Computed values

* a-HfO₂ with F coverage of 6.7 nm⁻², surface Hf atom (bonded to 5 O and F, and to Cl of the adsorbate; 3.4 Å below the adsorbate-free surface's top heavy atom) beside intact adsorbed ZrCl4, surface coverage 0.84 nm⁻²: r2SCAN on r2SCAN+rVV10 geometries (remark: one small patch, and a learned potential made the glass; the surface is metastable, as it has a lower form; a bond of the surface opens) Hf Bader charge (ground state) 2.63 e, Bader charge on Hf in the core-hole state, including the charge of the hole 2.77 e